Computed values

Calculations on HgIn₄P₄S [R3m, no. 160] with r2SCAN yield a density of 5.26 g/cm³, an energy above competing phases of 20 meV/atom and a cohesive energy of 3.02 eV/atom.
With r²SCAN+rVV10, we obtain for RbTl₂Sn₂ [I4/mmm, no. 139] a density of 7.32 g/cm³, an energy above competing phases of 15 meV/atom, a cohesive energy of 2.65 eV/atom and a states at Fermi level of 0.27 per eV per atom.
In experiments on KAgSe (P4/nmm), the density is 4.84 g/cm³ (PbFCl type, X-ray density, X-ray diffraction). With r²SCAN+rVV10, we obtain for KAgSe [P4/nmm] a density of 4.93 g/cm³, an energy above competing phases of 8 meV/atom and a cohesive energy of 3.06 eV/atom.
Calculations on Mg6ZnMnO8 [P4/mmm] with r²SCAN+U yield a density of 4.25 g/cm³ and an energy above competing phases of 26 meV/atom.
Calculations on Cr₂Si [I4/mcm, no. 140] (treated as non-magnetic) with r2SCAN yield a density of 6.22 g/cm³, a cohesive energy of 3.83 eV/atom and a states at Fermi level of 1.019 per eV per atom.
With r²SCAN+rVV10, we obtain for TlWSbO6 [Ima2] a density of 7.43 g/cm³, an energy above competing phases of -33 meV/atom and a cohesive energy of 5.27 eV/atom.
With PBEsol, we obtain for YPtBi (yttrium platinum bismuthide) [F-43m, no. 216] a density of 11.13 g/cm³, an energy above competing phases of -149 meV/atom and a states at Fermi level of 0.02 per eV per atom.
With r²SCAN+rVV10, we obtain for CdAl₄As₄Se [Cm, no. 8] a density of 4.21 g/cm³, an energy above competing phases of 10 meV/atom and a cohesive energy of 3.75 eV/atom.
Calculations on YFeAl4 [P21/m] with r2SCAN yield a density of 4.03 g/cm³, an energy above competing phases of 99 meV/atom, a cohesive energy of 4.20 eV/atom and a states at Fermi level of 0.32 per eV per atom.
Calculations on CaPbTe₂ [I4₁/amd, no. 141] with r²SCAN+rVV10 yield a density of 6.27 g/cm³, an energy above competing phases of 13 meV/atom and a cohesive energy of 3.78 eV/atom.
With r2SCAN, we obtain for Ti₃GeO₈ [Amm2, no. 38] a density of 4.69 g/cm³, an energy above competing phases of 32 meV/atom and a cohesive energy of 6.31 eV/atom.
With r2SCAN, we obtain for TiTa₄W₃ [Pmmm, no. 47] a density of 16.20 g/cm³, an energy above competing phases of 22 meV/atom, a cohesive energy of 7.61 eV/atom and a states at Fermi level of 0.84 per eV per atom.
Experimentally, Ca3Al2As4 (C2/c) has a density of 3.71 g/cm³ (X-ray density, X-ray diffraction). Calculations on Ca3Al2As4 [C2/c] with r2SCAN yield a density of 3.61 g/cm³, an energy above competing phases of -23 meV/atom and a cohesive energy of 3.92 eV/atom.
In the lab, ZrMo2O8 (phase not stated) shows a density of 3.9 g/cm³. Calculations on ZrMo2O8 [P-31c] with r²SCAN+rVV10 yield a density of 4.05 g/cm³, an energy above competing phases of 29 meV/atom and a cohesive energy of 6.24 eV/atom.
With r2SCAN, we obtain for TmMn₆Ge₆ [P6/mmm, no. 191] a density of 8.28 g/cm³, an energy above competing phases of 11 meV/atom and a states at Fermi level of 0.24 per eV per atom.
Calculations on Nb₁₂RhSn₃ [Pmmm, no. 47] with r2SCAN yield a density of 8.96 g/cm³, an energy above competing phases of 12 meV/atom, a cohesive energy of 5.98 eV/atom and a states at Fermi level of 0.86 per eV per atom.